First-principles data

Q: What does RPBE//rev-vdW-DF2 give for the reaction Ru(chd)* + O* → Ru(cyclo[CH2CHCHCHCHCH])* + OH* on Ru(10-15) (chd: 1,3-cyclohexadiene) (remark: the barrier may be far too high, as the path may not begin at the reactant's lowest pose)?
A: The activation energy Ea (reference: reactants adsorbed separately) is 1.57 eV.